DFT results

HSE06 gives tetragonal Sr3Sc2O6 (I4/mmm, No. 139) a calculated bandgap energy of 4.04 eV.
r2SCAN's bands fitted to HSE06's (with spin-orbit coupling) predicts that monoclinic SiTeS (C2/m, No. 12) (temperature: 600, bands: hse06, doping: 19) has a band gap Eg used in the calculation (HSE06 including spin–orbit interaction, overlap counted as negative) of 2.47 eV.